Simulation summary

| Formula | System | Method | Remark | Result |
|---|---|---|---|---|
| thermal ALD of HfSi on Si-terminated HfSi(210) (axes b < c < a) from HfCpCl3, then Si2Cl6, then H2 | doses: 10 Pa for 2 s then 100 Pa for 10 s then 100 Pa for 10 s, with 5 s purges | a mean-field microkinetic model on r2SCAN+rVV10//rev-vdW-DF2 (worse than guessing on published processes) | this model missed its lab check; the model has no sink for the precursor's carbon, so any that stays limits growth; some by-products' volatility is assumed; no growth of HfSi, with solid SiC favoured; that may be false, as this functional puts deposition too far uphill; the amount may depend on the film's assumed reach | net per-cycle Hf growth at 300 °C 0.00 atoms/nm²; net per-cycle Si growth at 300 °C 0.00 atoms/nm² |
| thermal ALD of HfN on Hf/N-terminated HfN(100) from Hf(N(CH3)2)3Cp, then (CH3)3CNH2 | doses: 10 Pa for 2 s then 100 Pa for 10 s, with 5 s purges | a mean-field microkinetic model on optB88-vdW//rev-vdW-DF2 (worse than guessing on published processes) | this model missed its lab check; the model lacks some of a nitride's states, so a lack of growth may be false; growth from the precursor alone may be false; the model has no sink for the precursor's carbon, so any that stays limits growth; no growth of HfN, with solid C favoured; that may be false, as this functional puts deposition too far uphill | net per-cycle Hf growth at 400 °C 0.00 atoms/nm²; net per-cycle N growth at 400 °C 0.00 atoms/nm² |